First-principles data

formula & symmetry & system & method & remark & smallest-magnitude principal value of the ²⁹Si hyperfine tensor [MHz] & middle principal silicon-29 HFC value by magnitude [MHz] & ²⁹Si A-tensor eigenvalue of greatest magnitude [MHz] \\
\hline
Si2N2O & Cmc2_1, #36 & boron–aluminum defect pair (BSi–AlSi), charge +1, spin 3/2, about C1 symmetry, nucleus: Si with 1 O at 1.60 Å and 3 N at 1.70 to 1.77 Å, 3.45 Å from the atom with the most spin & HSE06 & the isotropic part lacks core polarization & 8.66 & 8.93 & 9.41 \\
4H-SiC & - & pair made of vanadium replacing silicon and silicon on the carbon site, 4H polytype, charge +2, spin 1/2, on the hexagonal site of C and the hexagonal site of Si, about Cs symmetry, nucleus: Si with 4 C at 1.88 to 1.90 Å, 3.59 Å from the atom with the most spin, mean of 2 alike & HSE06 & rough, as it's sensitive to the k-mesh; the isotropic part lacks core polarization & -7.62 & -8.00 & -10.2 \\
diamond cubic Si & - & beryllium substitutional (BeSi), charge -1, spin 1/2, about Cs symmetry, nucleus: Si with 1 Be at 2.33 Å and 3 Si at 2.35 to 2.36 Å, with the most spin & HSE06 & probably depends on the cell's size; the isotropic part lacks core polarization & -68.1 & -68.5 & -153 \\
zinc blende Si0.5Ge0.5 & F-43m, #216 & antimony–phosphorus defect pair (SbSi–PGe), an ordered alloy, charge +1, spin 1/2, about C3v symmetry, nucleus: Si with 4 Ge at 2.38 to 2.40 Å, 6.44 Å from the atom with the most spin, mean of 3 alike & HSE06 & rough, as it's sensitive to the k-mesh; the isotropic part lacks core polarization & -14.6 & -16.0 & -19.0 \\